- antipolar Pbca phase of ZrO₂ with Ca substituted on 6.25% of the cation sites and 3.12% of the O sites vacant for charge compensation, clamped to the polar phase's (111) plane at -2% biaxial strain, in its own lowest orientation, one quasi-random Zr30Ca2O62 cell: r2SCAN+rVV10 effective coordination number of Ca 6.2, average length of bonds to Ca 2.321 Å, effective coordination number of Zr 6.6, average length of bonds to Zr 2.128 Å, effective coordination number of O 3.4, average length of bonds to O 2.132 Å